DFT results

Nd2IrCu (space group P21/m) / r2SCAN meta-GGA / shear modulus G 25 GPa / tensile modulus 67 GPa
Mn₂AlN₃ (space group P3m1) / r2SCAN+rVV10 / theoretical energy band gap 0.0 eV
K₂SrTa₂O₇ (space group I4/mmm) / r2SCAN meta-GGA / E_form -3.0 eV/atom
InTe₂ (space group I4/mcm) / r2SCAN+rVV10 / net magnetization 0.0 μB per atom
SrSc₃₄O₆N₂₉ (space group I4/m) / r2SCAN meta-GGA / atomic volume 11 Å3/atom
Mg2Ni3O8 (space group C2/m) / r2SCAN+U / theoretical smallest direct band-gap energy Eg,dir 1.50 eV
SrCa₂Pb₄S₇ (space group P1) / r2SCAN+rVV10 / E_form -1.4 eV/atom
Sc₂Hf₂Hg₂InB₈ (space group P3m1) / r2SCAN meta-GGA / theoretical energy band gap 0.0 eV